Simulation summary

## ScRhNiZn in F-43m, neutral antisite Sc on the Zn sublattice (Sc(Zn)), 32 atoms/cell
DFT-HSE06 results
density of electronic states g(E) within roughly 0.4 eV on either side of the Fermi level: 0.401 states/eV per atom

## HfMoSi4 in P4/mmm, neutral vacant Mo site (Va(Mo)), 24 atoms/cell
DFT-PBEsol results
density of electronic states g(E) within roughly 0.4 eV on either side of the Fermi level: 0.390 states/eV per atom

## Ir3NiSi2 in Pmc2_1
r²SCAN+rVV10+SOC results
density of electronic states g(E) within roughly 0.4 eV on either side of the Fermi level: 0.547 states/eV per atom

## CuGePS in R3m
DFT (LDA) results
density of electronic states g(E) within roughly 0.4 eV on either side of the Fermi level: 0.132 states/eV per atom

## ScNi6P4 in P-6m2, neutral interstitial H atom (H(i)), 33 atoms/cell
DFT (LDA) results
density of electronic states g(E) within roughly 0.4 eV on either side of the Fermi level: 0.506 states/eV per atom

## TaPd2 in Fmmm
MS-B86bl results
density of electronic states g(E) within roughly 0.4 eV on either side of the Fermi level: 0.486 states/eV per atom

## HfZrAu2 in P4mm
DFT-r2SCAN results
density of electronic states g(E) within roughly 0.4 eV on either side of the Fermi level: 0.483 states/eV per atom
G_Hill: 65.43 GPa
VRH Young's modulus: 170.5 GPa
C11: 199.4 GPa
C12: 115.6 GPa
C13: 114.5 GPa

## Hf2Pt3Ni3 in P63/mmc
AM05 results
density of electronic states g(E) within roughly 0.4 eV on either side of the Fermi level: 0.216 states/eV per atom

## TiAgCu4 in F-43m, neutral vacant Cu site (Va(Cu)), 24 atoms/cell
DFT-r2SCAN results
density of electronic states g(E) within roughly 0.4 eV on either side of the Fermi level: 0.573 states/eV per atom

## Hf2TiN2 in C2/m, O on the N site (O(N)) (next to 5 Hf and 1 Ti), 1 in every 12 substituted
optPBE-vdW results
density of electronic states g(E) within roughly 0.4 eV on either side of the Fermi level: 0.471 states/eV per atom

## MnFe3Ni2 in P4mm
BEEF-vdW results
density of electronic states g(E) within roughly 0.4 eV on either side of the Fermi level: 1.101 states/eV per atom
spin polarization near EF: -46.92 %
largest on-site spin moment: 3.149 μB

## Sr2Mn3As2O2 in C2/m, P on the As site (P(As)), 1 in every 8 substituted
DFT-PBEsol results
density of electronic states g(E) within roughly 0.4 eV on either side of the Fermi level: 0.512 states/eV per atom
spin polarization near EF: -27.21 %
net magnetic moment of the simulation cell (spin only): 28.02 μB
largest on-site spin moment: 3.269 μB

## TaNiTe2 in Pmna, neutral Ni interstitial (Ni(i)), 32 atoms/cell
DFT-HSE06 results
density of electronic states g(E) within roughly 0.4 eV on either side of the Fermi level: 0.324 states/eV per atom

## Fe2Te3Se in Pm
DFT-PBEsol results
density of electronic states g(E) within roughly 0.4 eV on either side of the Fermi level: 0.303 states/eV per atom

## Pd3Cu5 in Cmmm, neutral vacant Pd site (Va(Pd)) (next to 8 Cu and 4 Pd), 32 atoms/cell
DFT-PBEsol results
density of electronic states g(E) within roughly 0.4 eV on either side of the Fermi level: 0.520 states/eV per atom

## In2AlSb3 in Pmmn
r²SCAN-L results
density of electronic states g(E) within roughly 0.4 eV on either side of the Fermi level: 0.320 states/eV per atom